{"formula": "HgP2", "sg": "P63/mmc", "xc": "MACE-MPA-0 (machine-learned potential)", "G_VRH [GPa]": 11.81, "Young's modulus (Voigt–Reuss–Hill average) [GPa]": 29.38, "elastic constant C11 [GPa]": 88.44, "elastic constant C12 [GPa]": 35.53, "elastic constant C13 [GPa]": 6.70, "elastic constant C33 [GPa]": 6.91}
{"formula": "Li₂PbMnCl₆ (lithium lead manganese chloride)", "sg": "No. 148", "xc": "DFT-HSE06", "G_VRH [GPa]": 12.19, "Young's modulus (Voigt–Reuss–Hill average) [GPa]": 32.02, "elastic constant C11 [GPa]": 46.19, "elastic constant C12 [GPa]": 17.32, "elastic constant C13 [GPa]": 20.38, "elastic constant C33 [GPa]": 49.78}
{"formula": "Mo2SSe2Te", "sg": "Cm", "xc": "PET-OMat-S+D3(BJ) (machine-learned potential)", "G_VRH [GPa]": 33.05, "Young's modulus (Voigt–Reuss–Hill average) [GPa]": 82.00, "Voigt-Reuss-Hill Poisson ratio ν_VRH": 0.240}
{"formula": "Pd₃PtP₂Te₆", "sg": "No. 164", "xc": "MACE-MPA-0 (machine-learned potential)", "G_VRH [GPa]": 17.87, "Young's modulus (Voigt–Reuss–Hill average) [GPa]": 47.00, "elastic constant C11 [GPa]": 94.88, "elastic constant C12 [GPa]": 55.69, "elastic constant C13 [GPa]": 24.44, "elastic constant C33 [GPa]": 39.48}
{"formula": "KCrOsO₆ (potassium chromium osmium oxide)", "sg": "No. 149", "xc": "DFT-PBEsol", "remark": "not the ground state; doubtful", "G_VRH [GPa]": 23.33, "Young's modulus (Voigt–Reuss–Hill average) [GPa]": 61.44, "elastic constant C11 [GPa]": 166.3, "elastic constant C12 [GPa]": 96.66, "elastic constant C13 [GPa]": 21.29, "elastic constant C33 [GPa]": 42.50}
{"formula": "GaGeSb", "sg": "No. 166", "xc": "SevenNet-l3i5 (machine-learned potential)", "G_VRH [GPa]": 17.73, "Young's modulus (Voigt–Reuss–Hill average) [GPa]": 46.80, "elastic constant C11 [GPa]": 66.53, "elastic constant C12 [GPa]": 31.37, "elastic constant C13 [GPa]": 30.52, "elastic constant C33 [GPa]": 71.08}
{"formula": "AgSbF₄", "sg": "No. 123", "xc": "DFT-PBEsol", "G_VRH [GPa]": 24.03, "Young's modulus (Voigt–Reuss–Hill average) [GPa]": 65.73, "elastic constant C11 [GPa]": 136.2, "elastic constant C12 [GPa]": 73.59, "elastic constant C13 [GPa]": 56.11, "elastic constant C33 [GPa]": 110.7}
{"formula": "Pd6ZnSi", "sg": "I4/mmm", "xc": "PET-OMat-S (machine-learned potential)", "G_VRH [GPa]": 48.50, "Young's modulus (Voigt–Reuss–Hill average) [GPa]": 132.2, "elastic constant C11 [GPa]": 220.1, "elastic constant C12 [GPa]": 115.3, "elastic constant C13 [GPa]": 143.5, "elastic constant C33 [GPa]": 194.9}
{"formula": "Ta3Nb4C2N5", "sg": "P3m1", "xc": "PET-OMat-S (machine-learned potential)", "G_VRH [GPa]": 193.8, "Young's modulus (Voigt–Reuss–Hill average) [GPa]": 480.9, "elastic constant C11 [GPa]": 550.6, "elastic constant C12 [GPa]": 166.6, "elastic constant C13 [GPa]": 161.5, "elastic constant C33 [GPa]": 719.4}
{"formula": "Ba2Au3Zn4Ge", "sg": "P-4m2", "xc": "PET-OMAD-S (machine-learned potential)", "G_VRH [GPa]": 16.22, "Young's modulus (Voigt–Reuss–Hill average) [GPa]": 44.81, "elastic constant C11 [GPa]": 92.89, "elastic constant C12 [GPa]": 32.93, "elastic constant C13 [GPa]": 59.51, "elastic constant C33 [GPa]": 85.21}
{"formula": "La₂Ni₄AsPN₂", "sg": "No. 38", "xc": "MACE-MPA-0 (machine-learned potential)", "G_VRH [GPa]": 54.58, "Young's modulus (Voigt–Reuss–Hill average) [GPa]": 142.0, "frequency of the highest optical mode at Γ in the computed cell [cm-1]": 434.4, "mixing enthalpy with respect to Cmcm LaNi₂AsN and Cmcm LaNi₂PN [meV atom⁻¹]": 1.755, "Voigt-Reuss-Hill Poisson ratio ν_VRH": 0.301, "longitudinal sound speed in the polycrystalline material [km s⁻¹]": 5.020}
{"formula": "Ni₃PtSi₄ (nickel platinum silicide)", "sg": "No. 6", "xc": "PET-OMat-S (machine-learned potential)", "G_VRH [GPa]": 66.80, "Young's modulus (Voigt–Reuss–Hill average) [GPa]": 176.8, "mixing enthalpy with respect to Pnma NiSi and Pnma PtSi [meV atom⁻¹]": 8.245, "Voigt-Reuss-Hill Poisson ratio ν_VRH": 0.324, "longitudinal sound speed in the polycrystalline material [km s⁻¹]": 5.756, "isotropic aggregate VS [km s⁻¹]": 2.938}
{"formula": "GaSiO3", "sg": "P-31m", "xc": "MACE-MPA-0+D3(BJ) (machine-learned potential)", "G_VRH [GPa]": 65.25, "Young's modulus (Voigt–Reuss–Hill average) [GPa]": 170.3, "elastic constant C11 [GPa]": 333.2, "elastic constant C12 [GPa]": 109.0, "elastic constant C13 [GPa]": 63.41, "elastic constant C33 [GPa]": 214.7}
{"formula": "Sc3IrGa5", "sg": "P-62m", "xc": "DFT-PBEsol", "G_VRH [GPa]": 69.29, "Young's modulus (Voigt–Reuss–Hill average) [GPa]": 172.2, "elastic constant C11 [GPa]": 187.0, "elastic constant C12 [GPa]": 58.93, "elastic constant C13 [GPa]": 80.03, "elastic constant C33 [GPa]": 193.2}
{"formula": "Lu₈O₈H₃F₅", "sg": "No. 160", "xc": "SevenNet-l3i5 (machine-learned potential)", "G_VRH [GPa]": 58.14, "Young's modulus (Voigt–Reuss–Hill average) [GPa]": 152.3, "frequency of the highest optical mode at Γ in the computed cell [cm-1]": 1114, "mixing enthalpy with respect to R3̄m LuOF and R3̄m LuOH [meV atom⁻¹]": 38.04, "Voigt-Reuss-Hill Poisson ratio ν_VRH": 0.310, "longitudinal sound speed in the polycrystalline material [km s⁻¹]": 4.804}
{"formula": "intermetallic FeRu₅Sn₆", "sg": "No. 12", "xc": "PET-OMat-S (machine-learned potential)", "G_VRH [GPa]": 63.30, "Young's modulus (Voigt–Reuss–Hill average) [GPa]": 163.6, "frequency of the highest optical mode at Γ in the computed cell [cm-1]": 247.9, "mixing enthalpy with respect to P6/mmm FeSn and P6/mmm RuSn [meV atom⁻¹]": -35.05, "Voigt-Reuss-Hill Poisson ratio ν_VRH": 0.292, "longitudinal sound speed in the polycrystalline material [km s⁻¹]": 4.926}